DFT results

monoclinic Mg8Si3GeO16 (Pm) by DFT (PBEsol) => median optical transition energy 11.52 eV
Zn6NAsBi2 (Fm-3m) by DFT (r2SCAN) => volume per atom 18.9 Å³/atom
rhombohedral Hg7Se6Te (R3m) by DFT (r2SCAN) => volume per atom 30.5 Å³/atom
tetragonal Ca2Li2STeF2 (P4mm) by DFT-LDA => volume per atom 16.5 Å³/atom
orthorhombic scandium sesquisulfide (Sc2S3) (Fddd), +1.2% biaxial strain in the (001) plane by DFT (r2SCAN) => calculated bandgap 1.38 eV; vs measured: unstrained Sc2S3 (Fddd): band gap 2.8 eV
hexagonal V-Co compound VCo7 (P-6m2) by DFT (PBEsol) (remark: doubtful) => bulk modulus B 245 GPa
monoclinic Fe-Au-Bi compound FeAuBi4 (P2/m) by AM05+SOC => N(E) within ~0.2 eV of E_F 0.601 states/eV per atom, largest local magnetic moment (spin contribution) 1.611 μB, largest magnitude of the atomic orbital moment μ_L 0.156 μB
monoclinic CoPd5C2 (cobalt palladium carbide) (C2) by DFT (PBEsol) => N(E) within ~0.2 eV of E_F 0.544 states/eV per atom
rhombohedral GeSb6S10 (R-3m), at 1 GPa by r²SCAN+rVV10 => volume per atom 23.2 Å³/atom
monoclinic AgGaSe2O8 (C2/m), +1.2% uniaxial strain along [001] by MACE-MPA-0 (machine-learned potential) => volume per atom 15.2 Å³/atom
SrLaAgZn (Pm), Pm order with 50% unlike pairs by PET-MAD-S 1.6 (machine-learned potential) => energy relative to the ordered Amm2 structure -10.12 meV atom⁻¹
monoclinic UCu2P2O10 (C2/m) by PBEsol+SOC => largest local magnetic moment (spin contribution) 0.600 μB, largest magnitude of the atomic orbital moment μ_L 0.050 μB
Ruddlesden-Popper Ba2ZrO4 by hybrid DFT (HSE06) => calculated bandgap 4.63 eV
CaSnTe2 (P4/mmm) by DFT (r2SCAN) => E_f -1.08 eV/atom
BaRuF6 (R-3m) by vdW-DF => largest local magnetic moment (spin contribution) 1.463 μB
WMoAs2Br2 (P3m1), -1% biaxial strain in the (0001) plane by PET-MAD-S 1.6+D3(BJ) (machine-learned potential) => volume per atom 20.5 Å³/atom
hexagonal Mg-Pt-Ga compound MgPtGa (P-6m2) by DFT (PBEsol) => volume per atom 16.1 Å³/atom
Fe4PtPd (F-43m), +2% uniaxial strain along [001], other dimensions held by DFT (PBEsol) => magnetic moment per atom 1.68 μB/atom
monoclinic In2AlTeSe2 (Cm) by rev-vdW-DF2 => calculated lowest direct bandgap 0.524 eV
monoclinic Fe-Sn compound Fe3Sn4 (C2/m), at 1.5 GPa by DFT (r2SCAN) => volume per atom 18.7 Å³/atom
half-Heusler ScNiSb (F-43m) by DFT (r2SCAN) => VRH Poisson's ratio 0.232, aggregate compressional wave velocity V_P 5.623 km/s, polycrystalline shear wave velocity 3.323 km/s, Θ_D (elastic) 412.3 K
orthorhombic Pb2Hg6Se4Te3S (Fmm2) by WC (remark: doubtful: it includes the strain energy of another functional's geometry) => E_f -0.20 eV/atom
trigonal Hf-Fe-Co compound Hf3FeCo2 (P-3m1), +6.75% shear strain between [11-20] and [1-100] by DFT (PBEsol) => magnetic moment per atom 0.27 μB/atom
rhombohedral TiZr2CrN4 (titanium zirconium chromium nitride) (R3m) by DFT (PBEsol) => N(E) within ~0.2 eV of E_F 0.313 states/eV per atom, spin polarization near E_F -20.23 %, largest local magnetic moment (spin contribution) 1.900 μB